Computed values

optB88-vdW//rev-vdW-DF2 predicts that the bond-breaking step SiH4* → SiH3* + H* on bromine-precovered molybdenum (110), 6.2 Br nm⁻² (periodic surface cell of 1.12 square nanometres) (remark: the same calculation in rev-vdW-DF2 missed its lab check on clean surfaces' barriers; an adsorbed state may be short-lived) has a reverse activation barrier from the separately adsorbed products of 0.87 eV.